First-principles data

According to revTPSS, sodium manganese trifluoride (space group Pnma) has an E_form of -2.5 eV per atom.
At the r²SCAN0 level, Na₂SrGeS₄ (space group R3c) shows an E_form of -1.4 eV per atom.